First-principles data

hydrogen diffusion along the (11-23)[1-100] symmetric tilt grain boundary in hexagonal close-packed ruthenium by RPBE (remark: the same calculation in r2SCAN missed its lab check) -> diffusion activation energy along [1-100], including any defect formation 0.27 eV, diffusion activation energy along [11-2-2], including any defect formation 0.48 eV, activation energy in the easiest direction minus the bulk value -0.23 eV, Q_gb,min − Q_bulk + E_seg -0.42 eV